DFT results

At the r²SCAN level, an O atom (bonded to 2 In and 1 Zn; 2.90 Å from the defect) at interstitial H (charge -1; as H on metal; nearest metals Zn at 1.6 Å, In at 2.1 Å, Zn at 2.1 Å, Ga at 3.0 Å and In at 3.2 Å) in low-density a-InGaZnO<sub>4</sub> model with ρ = 4.75 g·cm⁻³ (remark: not checked against measurements; a learned potential made the glass; usually not the lowest form at this charge; without the cell's charged background, about 0.2 eV higher per unit of positive charge; with the core hole its sign may differ) shows an initial-state O 1s core-level shift (CLS) from the mean O binding energy in the defect-free film of -0.16 eV and an O 1s BE shift (initial state only, same atom, defective minus pristine) of -0.06 eV. According to r²SCAN, an O atom (bonded to 1 In and 2 Ga; 3.25 Å from the defect) at an O vacancy (charge 0; the missing O was bonded to 2 In and 1 Ga; nearest metals Ga at 1.6 Å, In at 1.7 Å, In at 2.2 Å, Zn at 3.8 Å and In at 3.9 Å) in amorphous multicomponent oxide with In, Ga and Zn cations in a mole ratio of 2:1:1 (remark: not checked against measurements; a learned potential made the glass; with the core hole its sign may differ) has an initial-state O 1s core-level shift (CLS) from the mean O binding energy in the defect-free film of -0.34 eV and an O 1s BE shift (initial state only, same atom, defective minus pristine) of -0.02 eV. At the r²SCAN level, an O atom (bonded to 2 Ga and 2 Zn; 2.92 Å from the defect) at interstitial H (charge +1; as a hydroxyl; nearest metals Ga at 2.3 Å, Zn at 2.5 Å, Ga at 2.5 Å, Ga at 2.5 Å and Zn at 2.8 Å) in amorphous In-Ga-Zn oxide (In:Ga:Zn = 1:4:1) (remark: not checked against measurements; a learned potential made the glass; without the cell's charged background, about 0.2 eV higher per unit of positive charge; with the core hole its sign may differ) shows an initial-state O 1s core-level shift (CLS) from the mean O binding energy in the defect-free film of 0.66 eV and an O 1s BE shift (initial state only, same atom, defective minus pristine) of 0.11 eV. According to r²SCAN, an O atom (of a hydroxyl; neighbours Zn at 2.02 Å (which has 4 O), In at 2.23 Å (6 O), In at 2.50 Å (6 O); H at 0.993 Å; 0.99 Å from the defect) at interstitial H (charge +1; as a hydroxyl; nearest metals Zn at 2.1 Å, Zn at 2.4 Å, In at 2.6 Å, In at 2.7 Å and Zn at 2.7 Å) in amorphous oxide of In and Zn in the atomic ratio 1:3 (remark: not checked against measurements; a learned potential made the glass; includes a lasting rearrangement of the glass; without the cell's charged background, about 0.2 eV higher per unit of positive charge; with the core hole its sign may differ) has an initial-state O 1s core-level shift (CLS) from the mean O binding energy in the defect-free film of 0.49 eV and an O 1s BE shift (initial state only, same atom, defective minus pristine) of 1.02 eV.